First-principles data

## NbInO₄ (space group C2/m, #12), niobium-on-indium antisite
r2SCAN with HSE06 band edges results
ΔEb (classical, nonradiative hole capture, q = +1): 4.25 eV

## Nb₃Sc₁₁O₂₄ (space group P1, #1), scandium self-interstitial
r2SCAN with HSE06 band edges results
remark: further charges may be stable
ΔEb (classical, nonradiative hole capture, q = +2): 2.98 eV

## Ruddlesden-Popper Sr2SnO4 (space group I4/mmm), interstitial Sn
r2SCAN with HSE06 band edges results
classical energy barrier to non-radiative electron capture by the defect in charge state +4: 0.09 eV

## CsNO₂ (space group P3₁21, #152), barium incorporated on the cesium sublattice
r2SCAN with HSE06 band edges results
remark: further charges may be stable
ΔEb (classical, nonradiative hole capture, q = 0): 0.22 eV

## Nb₄SnBa₆O₁₈ (space group R3̄m, #166), niobium-on-tin antisite
r2SCAN with HSE06 band edges results
remark: further charges may be stable
ΔEb (classical, nonradiative hole capture, q = 0): 4.98 eV

## ZnBa₂Ge₂O₇ (space group P4̄2₁m, #113), antimony incorporated on the germanium sublattice
r2SCAN with HSE06 band edges results
ΔEb (classical, nonradiative hole capture, q = 0): 0.34 eV

## Mo₂ZrO₈ (space group C2/m, #12), oxygen self-interstitial
r2SCAN+rVV10 with HSE06 band edges results
classical energy barrier to non-radiative electron capture by the defect in charge state +1: 0.28 eV

## Ge₃Sb₂O₉ (space group P6₃/m, #176), tin incorporated on the antimony sublattice
r2SCAN+rVV10 with HSE06 band edges results
classical energy barrier to non-radiative electron capture by the defect in charge state 0: 0.74 eV

## tetragonal NbYO₄ (space group I4₁/a, #88), fluorine incorporated on the oxygen sublattice
r2SCAN with HSE06 band edges results
ΔEb (classical, nonradiative hole capture, q = 0): 2.82 eV

## Zr2WO4(PO4)2 (space group Pbcn), Nb on Zr's site
r2SCAN with HSE06 band edges results
remark: further charges may be stable
ΔEb (classical, nonradiative hole capture, q = 0): 2.74 eV

## AlAgGe₂O₆ (space group C2/c, #15), gallium incorporated on the germanium sublattice
r2SCAN with HSE06 band edges results
remark: further charges may be stable
classical energy barrier to non-radiative electron capture by the defect in charge state 0: 0.19 eV

## ilmenite-type NbLiO₃ (space group R3̄, #148), oxygen vacancy defect
r2SCAN with HSE06 band edges results
remark: further charges may be stable
ΔEb (classical, nonradiative hole capture, q = +1): 1.21 eV
photoluminescence peak energy for radiative recombination of a valence-band hole with the defect in charge state +1: 2.64 eV

## ordered Ba₀.₇₅Sr₀.₂₅TiO₃ (space group I4mm, #107), oxygen vacancy defect, 8c (0.25, 0.25, 0.48)
DD-RSH-CAM results
remark: further charges may be stable; By its imaginary polar vibration the perfect crystal would distort at 0 K, and these numbers are for the undistorted form
ΔEb (classical, nonradiative hole capture, q = +1): 1.99 eV

## ScBiO₃ (space group R3c, #161), tin incorporated on the bismuth sublattice
r2SCAN with HSE06 band edges results
classical energy barrier to non-radiative electron capture by the defect in charge state 0: 0.27 eV

## columbite Nb₂MgO₆, oxygen vacancy defect, 8d: 0.08, 0.12, 0.59
r2SCAN with HSE06 band edges results
remark: further charges may be stable
ΔEb (classical, nonradiative hole capture, q = +1): 1.91 eV

## ordered Hf₀.₈₇₅Zr₀.₁₂₅O₂ (space group P1, #1), niobium incorporated on the zirconium sublattice
r2SCAN with HSE06 band edges results
ΔEb (classical, nonradiative hole capture, q = 0): 2.50 eV

## CdSnF6 (space group R-3), Nb on Sn's site
r2SCAN with HSE06 band edges results
remark: further charges may be stable
ΔEb (classical, nonradiative hole capture, q = 0): 3.44 eV

## BaSi₄O₉ (space group P321, #150), silicon self-interstitial
r2SCAN with HSE06 band edges results
ΔEb (classical, nonradiative hole capture, q = +3): 0.18 eV

## K₂ZrB₂O₆ (space group R3̄m, #166), niobium incorporated on the zirconium sublattice
r2SCAN with HSE06 band edges results
ΔEb (classical, nonradiative hole capture, q = 0): 1.57 eV

## ZnSr₂O₃ (space group Pnma, #62), vanadium incorporated on the zinc sublattice
r2SCAN with HSE06 band edges results
classical energy barrier to non-radiative electron capture by the defect in charge state +3: 0.36 eV
PL peak position for radiative electron capture by the +3 charge state: 1.27 eV

## Ti₃Ba₄O₁₀ (space group Fmm2, #42), iron incorporated on the titanium sublattice, 8c (0, 0.14, 0.49)
r2SCAN with HSE06 band edges results
classical energy barrier to non-radiative electron capture by the defect in charge state 0: 0.20 eV
PL peak position for radiative electron capture by the 0 charge state: 0.97 eV

## Tb3ONSe2 (space group C2/m), V on Tb's site, site 4i at 0.39 0 0.06
r2SCAN with HSE06 band edges results
remark: further charges may be stable
classical energy barrier to non-radiative electron capture by the defect in charge state +2: 0.20 eV

## Ti₇LiCs₃O₁₆ (space group P1, #1), vanadium incorporated on the lithium sublattice
r2SCAN with HSE06 band edges results
remark: further charges may be stable
classical energy barrier to non-radiative electron capture by the defect in charge state +4: 0.53 eV

## ZrO2 (space group Pca21), Nb on Zr's site
r2SCAN with HSE06 band edges results
ΔEb (classical, nonradiative hole capture, q = 0): 2.76 eV

## brannerite V₂CdO₆, oxygen self-interstitial
r2SCAN with HSE06 band edges results
classical energy barrier to non-radiative electron capture by the defect in charge state +1: 0.43 eV

## Ba₃As₂O₈ (space group R3̄m, #166), arsenic self-interstitial
r2SCAN with HSE06 band edges results
classical energy barrier to non-radiative electron capture by the defect in charge state +3: 0.10 eV

## Ta2O3(TeO3)2 (space group P21/c), interstitial O
r2SCAN with HSE06 band edges results
remark: further charges may be stable
classical energy barrier to non-radiative electron capture by the defect in charge state +1: 0.09 eV

## CaGeO₃ wollastonite (space group P1̄, #2), lanthanum incorporated on the calcium sublattice, Wyckoff site 2i, x = 0.26, y = 0.43, z = 0.71
r2SCAN with HSE06 band edges results
ΔEb (classical, nonradiative hole capture, q = 0): 0.50 eV
photoluminescence peak energy for radiative recombination of a valence-band hole with the defect in charge state 0: 2.18 eV

## Bi₃LuO₆ (space group R3̄, #148), bismuth-on-lutetium antisite, Wyckoff position 3a (0, 0, 0)
r2SCAN with HSE06 band edges results
remark: further charges may be stable
classical energy barrier to non-radiative electron capture by the defect in charge state +2: 0.17 eV
PL peak position for radiative electron capture by the +2 charge state: 0.84 eV

## Ba2BiSbO6 (space group R-3), F on O's site
r2SCAN with HSE06 band edges results
ΔEb (classical, nonradiative hole capture, q = -1): 0.11 eV
photoluminescence peak energy for radiative recombination of a valence-band hole with the defect in charge state -1: 0.71 eV

## Hf3ZrO8 (space group I-42m), Nb on Zr's site
r2SCAN with HSE06 band edges results
ΔEb (classical, nonradiative hole capture, q = 0): 2.49 eV

## anatase TiO₂, zinc in an interstitial position
DD-RSH-CAM results
remark: further charges may be stable
ΔEb (classical, nonradiative hole capture, q = +1): 2.84 eV